With r2SCAN+U, we obtain for ZrW₃O₈ [Pm3̄m] a modulus of rigidity of 163 GPa and a Young modulus of 411 GPa.